Calculated properties

otherwise clean InP(110), reaction AsH3(g) + CH3* → AsH2* + CH4(g) (exchange with a surface group; the molecule's H atom bonds to the surface group's C atom, and the rest of the molecule stays on the surface) at a surface In atom, a neighbouring P bears H, 1.47 nm² cell by transition-state theory on ωB97M-V//r2SCAN+rVV10 (remark: not checked against measurements) => lg(r/s⁻¹) per free surface site, gas → TS, 1 Torr, 400 °C -1.4, lg(r/s⁻¹) per free surface site, gas → TS, 1 Torr, 550 °C -0.8, lg(r/s⁻¹) per free surface site, gas → TS, 1 Torr, 700 °C -0.3, lg(k/s⁻¹), adsorbed state → TS, at 400 °C 3.7, lg(k/s⁻¹), adsorbed state → TS, at 550 °C 5.1, lg(k/s⁻¹), adsorbed state → TS, at 700 °C 6.1
α-cristobalite SiO2(101) with 4.9 F per nm², ligand transfer F* + SiBr(CH3)3 → Br* + SiF(CH3)3, which hands Br to a top Si atom (originally bonded to 3 O and 1 F), 1.63 nm² cell by transition-state theory on HSE06-D3(BJ)//r2SCAN+rVV10 (remark: r2SCAN+rVV10 missed its lab check on barriers) => log10 of the pseudo-first-order rate constant in s⁻¹ per free site, from the gas at 1 Torr and 150 °C -17.6, log10 of the pseudo-first-order rate constant in s⁻¹ per free site, from the gas at 1 Torr and 250 °C -14.1, log10 of the pseudo-first-order rate constant in s⁻¹ per free site, from the gas at 1 Torr and 350 °C -11.7, log10 of the rate coefficient in s⁻¹ for crossing the activation barrier from the adsorbed state, 150 °C -11.2, log10 of the rate coefficient in s⁻¹ for crossing the activation barrier from the adsorbed state, 250 °C -6.8, log10 of the rate coefficient in s⁻¹ for crossing the activation barrier from the adsorbed state, 350 °C -3.7
H-Ge(100) surface (2×1, 1 H on each dimer atom), etch step (*Ge)2(*GeH)GeBr + HF(g) → (*Ge)2GeBrF + *GeH2 (HF breaking the Ge-Ge dimer bond), simulation box with 1.28 nm² in-plane area by transition-state theory on r2SCAN+rVV10 (remark: this method missed its lab check on barriers) => common logarithm of the rate in s⁻¹ per empty site for crossing the barrier from the gas at 1 Torr and 25 °C -16.4, common logarithm of the rate in s⁻¹ per empty site for crossing the barrier from the gas at 1 Torr and 250 °C -8.0, common logarithm of the rate in s⁻¹ per empty site for crossing the barrier from the gas at 1 Torr and 600 °C -3.4, log₁₀[k(25 °C)/s⁻¹] for reaction from the adsorbed complex -12.7, log₁₀[k(250 °C)/s⁻¹] for reaction from the adsorbed complex -1.9, log₁₀[k(600 °C)/s⁻¹] for reaction from the adsorbed complex 3.8
hydroxylated β-Ga2O3(010), with 5.8 terminal OH and 5.8 bridging OH per nm², reaction O-H* + WF6 → O-WF5* + HF (first ligand exchange), 1.37 nm² cell by transition-state theory on ωB97M-V//r2SCAN+rVV10 (remark: r2SCAN+rVV10 missed its lab check on barriers; a higher saddle may lie on the way; a lower path may exist) => lg(r/s⁻¹) per free surface site, gas → TS, 1 Torr, 300 °C 4.2, lg(r/s⁻¹) per free surface site, gas → TS, 1 Torr, 400 °C 3.6